gas-phase dissociation EtCOMe⁺ → CH3CHC(O)CH3 + H⁺, parent molecule: 2-butanone | ωB97M-V//ωB97X-D3(BJ) (remark: not checked against measurements) | dissociation energy at 0 K 7.89 eV
gas-phase elimination of the SiH₃O⁻ anion from TaCl₄(OSiH₃)⁻ to leave TaCl₄ | ωB97M-V//ωB97X-D3(BJ) (remark: not checked against measurements) | dissociation energy at 0 K 3.89 eV
gas-phase reaction MoO₂I₂⁻ → MoO₂I⁻ + I | ωB97M-V//ωB97X-D3(BJ) (remark: not checked against measurements; unsure, as CCSD(T) disagrees) | dissociation energy at 0 K 2.94 eV
gas-phase fragmentation of precursor ion [HOF]⁻ (a loose complex) to product ion [OH]⁻ by neutral loss of F | ωB97M-V//ωB97X-D3(BJ) (remark: not checked against measurements) | dissociation energy at 0 K 3.10 eV
gas-phase elimination of atomic chlorine from WCl₄(OH)⁺ yielding WCl₃(OH)⁺ | ωB97M-V//ωB97X-D3(BJ) (remark: not checked against measurements) | dissociation energy at 0 K 2.31 eV
reaction IrO₂(OH)₂⁺(g) → IrO(OH)₂(g) + O⁺(g) | ωB97M-V//ωB97X-D3(BJ) (remark: not checked against measurements; unsure, as CCSD(T) disagrees) | dissociation energy at 0 K 7.17 eV
gas-phase dissociation GeH2Et⁻ → GeH2⁻ + C2H5 | ωB97M-V//ωB97X-D3(BJ) (remark: not checked against measurements) | dissociation energy at 0 K 2.39 eV
reaction SnH₂(SiH₃)⁺(g) → SnH(SiH₃)(g) + H⁺(g) | ωB97M-V//ωB97X-D3(BJ) (remark: not checked against measurements) | dissociation energy at 0 K 8.46 eV
the gas-phase dissociation BCl2(NEt2)⁻ → BCl(NEt2)⁻ + Cl | ωB97M-V//ωB97X-D3(BJ) (remark: not checked against measurements; the ion is at best metastable; a dipole-bound anion wouldn't show in this basis) | dissociation energy at 0 K 3.84 eV
gas-phase dissociation BH(OtBu)⁺ → BH⁺ + OtBu | ωB97M-V//ωB97X-D3(BJ) (remark: not checked against measurements) | dissociation energy at 0 K 9.20 eV
the gas-phase dissociation AsH2(OSiMe3)⁺ → AsH2 + OSiMe3⁺ (rearranged) | ωB97M-V//ωB97X-D3(BJ) (remark: not checked against measurements) | dissociation energy at 0 K 0.56 eV
gas-phase dissociation InH2Me⁺ → InH2 + CH3⁺ | ωB97M-V//ωB97X-D3(BJ) (remark: not checked against measurements) | dissociation energy at 0 K 3.77 eV
reaction NH₂OH⁺(g) → HONH(g) + H⁺(g), parent molecule: hydroxylamine | ωB97M-V//ωB97X-D3(BJ) (remark: not checked against measurements) | dissociation energy at 0 K 7.95 eV
dissociation of P(CF₃)⁻ into P⁻ and CF₃ in the gas phase | ωB97M-V//ωB97X-D3(BJ) (remark: not checked against measurements) | dissociation energy at 0 K 3.82 eV
the gas-phase dissociation CF2ClI⁺ → CFClI⁺ + F | ωB97M-V//ωB97X-D3(BJ) (remark: not checked against measurements) | dissociation energy at 0 K 2.67 eV
the gas-phase dissociation SiH(NsBu2)⁺ → SiH⁺ + NsBu2 | ωB97M-V//ωB97X-D3(BJ) (remark: not checked against measurements) | dissociation energy at 0 K 4.12 eV